Calculated properties

## α-cristobalite SiO2(101) with 4.9 single silanols per nm², C atom (in C13H17HfO; bonded to 3 H and O) of the adsorbed product of the step O-H* + Hf(MeCp)2Me(OMe) → O-Hf(MeCp)2(OMe)* + CH4, coverage 0.61 per nm²
PBEsol ΔSCF on r²SCAN+rVV10 geometries results
remark: its lab check passed, but had no case like this; the product may have lower forms
core-level C 1s binding energy (from the vacuum level of the adsorbate-free surface, calibrated to one measured line): 291.93 eV